Task: estimate the rev-vdW-DF2 result for MoOI4 on Mo(321) (remark: some starts fell apart, so it may be short-lived).
Answer: shortest bond from adsorbate Mo to surface Mo 2.75 Å, shortest bond from adsorbate I to surface Mo 2.77 Å, shortest bond from adsorbate O to surface Mo 2.03 Å, longest Mo-I bond length within the adsorbate 3.07 Å and Mo-O bond length within the adsorbate 2.14 Å